Computed values

Crystal  Case  Method  Remark  Thermochemical threshold at 0 K [eV]
gas-phase dissociative ionization e⁻ + Se(iPr) → Se + iPr⁺ + 2 e⁻  -  CCSD(T)//ωB97X-D3(BJ)  not checked against measurements  9.94
ionizing electron–WF₃(NH₂) collision in the gas phase that yields the WF₃ cation, a neutral NH₂ fragment and 2 free electrons  -  r2SCAN-D4//ωB97X-D3(BJ)  not checked against measurements; a ground state's spin is unsure  11.98
ZrCl(OH)₂⁻ + Cl dissociation channel of electron attachment to an isolated ZrCl₂(OH)₂ molecule  -  ωB97M-V//ωB97X-D3(BJ)  not checked against measurements  4.45
gas-phase dissociative ionization e⁻ + ScCp3 → ScCp2 + Cp⁺ + 2 e⁻  -  B2GP-PLYP-D3(BJ)//ωB97X-D3(BJ)  not checked against measurements  11.47
gas-phase dissociative ionization e⁻ + TiF(NMe2) → Ti(NMe2) + F⁺ + 2 e⁻  -  PBE0-D3(BJ)//ωB97X-D3(BJ)  not checked against measurements; a ground state's spin is unsure  23.80
gas-phase DEA channel Nb(SiH₃)Cl₄ + e⁻ → NbCl₄⁻ + SiH₃  -  B2GP-PLYP-D3(BJ)//ωB97X-D3(BJ)  not checked against measurements  -0.94
gas-phase dissociative electron attachment e⁻ + AsH2Ph → AsHPh + H⁻  -  ωB97M-V//ωB97X-D3(BJ)  not checked against measurements  2.18
gas-phase DEA channel CoO(OH)₂ + e⁻ → CoO(OH)⁻ + OH  -  PBE0-D3(BJ)//ωB97X-D3(BJ)  not checked against measurements  -0.08
dissociative attachment process e + SeOBr₂ → O⁻ + SeBr₂ in the gas phase  -  r2SCAN-D4//ωB97X-D3(BJ)  not checked against measurements  2.37
electron-impact cracking of HCN gas to CH⁺ + N + 2e⁻  parent molecule: hydrogen cyanide  PBE0-D3(BJ)//ωB97X-D3(BJ)  -  20.60
the gas-phase dissociative ionization e⁻ + GeMe3(NC4H8) → GeMe2(NC4H8) + CH3⁺ + 2 e⁻  ligand: pyrrolidino  B2GP-PLYP-D3(BJ)//ωB97X-D3(BJ)  not checked against measurements  13.03
gas-phase dissociative ionization e⁻ + ZnMeBr → ZnMe⁺ + Br + 2 e⁻  -  CCSD(T)//ωB97X-D3(BJ)  not checked against measurements  11.42
electron-impact cracking of TiF₄ gas to TiF₃⁺ + F + 2e⁻  -  CCSD(T)//ωB97X-D3(BJ)  not checked against measurements  15.17
dissociative attachment process e + SnCl(OH)₃ → Cl⁻ + Sn(OH)₃ in the gas phase  -  r2SCAN-D4//ωB97X-D3(BJ)  not checked against measurements  0.07
gas-phase dissociative ionization e⁻ + ReO2(OMe) → ReO(OMe)⁺ + O + 2 e⁻  -  B2GP-PLYP-D3(BJ)//ωB97X-D3(BJ)  not checked against measurements  15.17
electron-impact cracking of CI₄ gas to CI₃⁺ + I + 2e⁻  -  CCSD(T)//ωB97X-D3(BJ)  -  9.01